Computed values

yttrium antimonide (Y₃Sb) (P4₂/n) by r²SCAN => crystal density 5.37 g/cc, E_hull (compound itself excluded from the hull) 8 meV per atom, cohesive energy (E_coh) 4.45 eV atom⁻¹, DOS(EF) 0.75 per eV per atom
CaRh₅In₄ intermetallic (C2/m) by PBEsol => crystal density 10.16 g/cc, E_hull (compound itself excluded from the hull) -7 meV per atom, DOS(EF) 0.19 per eV per atom
K2ZnSb(SH)S3 (P-1) by r²SCAN => crystal density 2.94 g/cc, E_hull (compound itself excluded from the hull) -9 meV per atom, cohesive energy (E_coh) 3.13 eV atom⁻¹
strontium hafnium nitride (Sr₅Hf₂N₆) (C2/m) by r²SCAN => crystal density 5.67 g/cc, cohesive energy (E_coh) 5.09 eV atom⁻¹
K₃N₃S (Pnma) by r2SCAN+rVV10 => crystal density 1.66 g/cc, E_hull (compound itself excluded from the hull) 104 meV per atom, cohesive energy (E_coh) 3.47 eV atom⁻¹
Ta₆Hf₂₀KC₂₄Se₄ (P2/m) by r²SCAN => crystal density 11.68 g/cc, E_hull (compound itself excluded from the hull) 52 meV per atom, cohesive energy (E_coh) 7.75 eV atom⁻¹, DOS(EF) 0.16 per eV per atom
indium hafnium zirconium nitride (In₆Hf₃Zr₆N₁₃) (P2/m) by PBEsol => crystal density 7.79 g/cc, E_hull (compound itself excluded from the hull) 48 meV per atom, DOS(EF) 0.14 per eV per atom
VW₆Tl intermetallic (P4/nmm) by r²SCAN => crystal density 16.56 g/cc, E_hull (compound itself excluded from the hull) 155 meV per atom, cohesive energy (E_coh) 6.72 eV atom⁻¹, DOS(EF) 0.52 per eV per atom
ZnNiP2S6 (Cc) by r2SCAN+rVV10 => crystal density 3.28 g/cc, E_hull (compound itself excluded from the hull) 4 meV per atom, cohesive energy (E_coh) 3.69 eV atom⁻¹
copper bismuth iodide (Cu₂Bi₃I₂) (R3̄m) by r2SCAN+rVV10 => crystal density 7.69 g/cc, E_hull (compound itself excluded from the hull) 260 meV per atom, cohesive energy (E_coh) 2.62 eV atom⁻¹, DOS(EF) 0.53 per eV per atom
MoC (P213) by r²SCAN => crystal density 8.63 g/cc, E_hull (compound itself excluded from the hull) 860 meV per atom, cohesive energy (E_coh) 5.92 eV atom⁻¹, DOS(EF) 0.48 per eV per atom [observed: MoC (hexagonal): density 9150 kg/m³]
ZnSrOS (P6₃mc) by r2SCAN+rVV10 => crystal density 4.41 g/cc, E_hull (compound itself excluded from the hull) 0 meV per atom, cohesive energy (E_coh) 4.47 eV atom⁻¹
sodium lanthanum tantalum oxide (NaLaTa₂O₇) (Cmc2₁) by r²SCAN => crystal density 7.45 g/cc, E_hull (compound itself excluded from the hull) 10 meV per atom, cohesive energy (E_coh) 6.94 eV atom⁻¹
magnesium zirconium carbide (Mg₆Zr₂C) (P3̄m1) by r²SCAN => crystal density 2.97 g/cc, E_hull (compound itself excluded from the hull) 22 meV per atom, cohesive energy (E_coh) 3.48 eV atom⁻¹, DOS(EF) 0.44 per eV per atom
lithium copper telluride (LiCu₂Te₂) (Pmma) by r²SCAN => crystal density 5.98 g/cc, E_hull (compound itself excluded from the hull) 20 meV per atom, DOS(EF) 0.38 per eV per atom
Sm4Re3Al5 (P21) by r²SCAN => crystal density 8.99 g/cc, E_hull (compound itself excluded from the hull) 40 meV per atom, DOS(EF) 0.66 per eV per atom
lead cerium copper oxide (PbCe₈Cu₂O₂₀) (I4₁/a) by r²SCAN => crystal density 7.24 g/cc, E_hull (compound itself excluded from the hull) 67 meV per atom, cohesive energy (E_coh) 6.20 eV atom⁻¹
InBrF2 (P3221) by r2SCAN+rVV10 => crystal density 5.28 g/cc, E_hull (compound itself excluded from the hull) 98 meV per atom, cohesive energy (E_coh) 3.58 eV atom⁻¹
AgMgPS4 (Pna21) by r2SCAN+rVV10 => crystal density 3.23 g/cc, E_hull (compound itself excluded from the hull) 36 meV per atom, cohesive energy (E_coh) 3.63 eV atom⁻¹
Pd₃Pb₃Bi₄ intermetallic (Fmmm) by r2SCAN+rVV10 => crystal density 11.44 g/cc, E_hull (compound itself excluded from the hull) 39 meV per atom, cohesive energy (E_coh) 3.45 eV atom⁻¹, DOS(EF) 0.44 per eV per atom
CaMgSn2N4 (R-3m) by r2SCAN+rVV10 => crystal density 6.17 g/cc, E_hull (compound itself excluded from the hull) 34 meV per atom, cohesive energy (E_coh) 4.36 eV atom⁻¹
CdSiP2 (I-42d) by r²SCAN => crystal density 3.96 g/cc, E_hull (compound itself excluded from the hull) -114 meV per atom, cohesive energy (E_coh) 3.42 eV atom⁻¹ [observed: density 3.97 g/cm³ (chalcopyrite, pycnometric)]
SnCd₂Li₄GeO₈ (Pm) by r²SCAN => crystal density 4.88 g/cc, cohesive energy (E_coh) 4.24 eV atom⁻¹
AlMg₂CaSrLiN₄ (C2/m) by r²SCAN => crystal density 3.45 g/cc, E_hull (compound itself excluded from the hull) 53 meV per atom, cohesive energy (E_coh) 4.17 eV atom⁻¹
CaAl₃ intermetallic (P6₃/mmc) by r²SCAN => crystal density 2.39 g/cc, E_hull (compound itself excluded from the hull) 73 meV per atom, cohesive energy (E_coh) 3.41 eV atom⁻¹, DOS(EF) 0.50 per eV per atom
strontium magnesium telluride (SrMgTe₂) (R3̄m) by r²SCAN => crystal density 4.80 g/cc, E_hull (compound itself excluded from the hull) 76 meV per atom, cohesive energy (E_coh) 3.49 eV atom⁻¹
Zr4Ge3 (I-43d) by r²SCAN => crystal density 6.98 g/cc, E_hull (compound itself excluded from the hull) 66 meV per atom, cohesive energy (E_coh) 5.76 eV atom⁻¹, DOS(EF) 0.72 per eV per atom
tantalum niobium telluride (Ta₅Nb₂Te) (Pmmm) by r²SCAN => crystal density 13.71 g/cc, E_hull (compound itself excluded from the hull) 59 meV per atom, cohesive energy (E_coh) 6.94 eV atom⁻¹, DOS(EF) 0.73 per eV per atom
LaCo₂Al₉ intermetallic (P6/mmm) by r²SCAN => crystal density 3.74 g/cc, E_hull (compound itself excluded from the hull) 207 meV per atom, cohesive energy (E_coh) 4.02 eV atom⁻¹, DOS(EF) 0.23 per eV per atom
yttrium copper oxide (Y₂Cu₃O₆) (C2/m) by r2SCAN+U => crystal density 5.96 g/cc, E_hull (compound itself excluded from the hull) 98 meV per atom
Cu₂Ti₂GeSi (I4mm) by r²SCAN => crystal density 6.36 g/cc, E_hull (compound itself excluded from the hull) 5 meV per atom, cohesive energy (E_coh) 4.81 eV atom⁻¹, DOS(EF) 0.32 per eV per atom
GeSiSe₃ (P2₁/c) by r2SCAN+D4 => crystal density 4.35 g/cc, E_hull (compound itself excluded from the hull) 40 meV per atom